Computed values

Crystal & Symmetry & Case & Functional & Nearest-neighbour I–As distance, charge state +1 [angstrom] & Magnitude of the I displacement from its lattice site for defect charge +1 [angstrom] & Nearest-neighbour I–As distance, charge state -1 [angstrom] & Magnitude of the I displacement from its lattice site for defect charge -1 [angstrom] \\
\hline
diarsenic triselenide & C2/m & I replacing Se, 4i Wyckoff site, 3 As neighbours, mean distance 2.58 Å & r2SCAN+rVV10 & 2.87 & 0.28 & 2.90 & 0.32 \\